crystal & symmetry & system & functional & result & observed \\
\hline
wurtzite aluminium nitride & P6$_{3}$mc, No. 186 & carbon at the nitrogen position, with 6.25% carbon & HSE06@PBE & theoretical largest spacing between adjacent energy levels near the Fermi level 3.629 eV; theoretical electronic gap between occupied and empty levels 1.409 eV; net spin magnetization integrated over the cell 1 μB; largest atomic spin magnetic moment 0.177 μB & undoped AlN (P63mc): band gap = 6.02 eV \\
hedenbergite (CaFeSi$_{2}$O$_{6}$) & - & nitrogen at the oxygen position (site 1 of 3), with 4.17% nitrogen & AM05 & theoretical largest spacing between adjacent energy levels near the Fermi level 0.640 eV; theoretical electronic gap between occupied and empty levels 0.091 eV & - \\
ordered W$_{0.5}$Mo$_{0.5}$SeTe & P$\bar{6}$m2, No. 187 & - & LDA & theoretical largest spacing between adjacent energy levels near the Fermi level 0.753 eV; theoretical electronic gap between occupied and empty levels 0.753 eV & - \\
ordered Ga$_{0.2}$Al$_{0.8}$P & Imm2, No. 44 & neutral gallium interstitial, supercell of 30 atoms & rSCAN & theoretical largest spacing between adjacent energy levels near the Fermi level 0.923 eV; theoretical electronic gap between occupied and empty levels 0.000 eV & - \\
ordered Zr$_{0.25}$Ti$_{0.75}$O$_{2}$ & Pm, No. 6 & - & r2SCANh & theoretical largest spacing between adjacent energy levels near the Fermi level 4.259 eV; theoretical electronic gap between occupied and empty levels 4.259 eV & - \\
Pb$_{3}$CdSSe$_{3}$ & R3m, No. 160 & neutral lead antisite on the sulfur site, supercell of 32 atoms & HSE03 & theoretical largest spacing between adjacent energy levels near the Fermi level 0.485 eV; theoretical electronic gap between occupied and empty levels 0.028 eV & - \\
ordered Mg$_{0.4}$Zn$_{0.6}$O & Cm, No. 8 & gallium at the zinc position (site 2 of 3), 1 of 9 replaced & PBEsol & theoretical largest spacing between adjacent energy levels near the Fermi level 1.191 eV; theoretical electronic gap between occupied and empty levels 0.000 eV & Mg0.4Zn0.6O (alloy, wurtzite, P63mc): optical gap = 4.35 eV (film, 298 K, direct-gap plot, excitonic edge, barrier layer, optical transmittance) \\
Cd₃SSeTe & P3m1 & neutral Te vacancy (V_Te) (site 2 of 2), simulation box of 36 atoms & mBJ & theoretical largest spacing between adjacent energy levels near the Fermi level 1.214 eV; theoretical electronic gap between occupied and empty levels 1.214 eV & - \\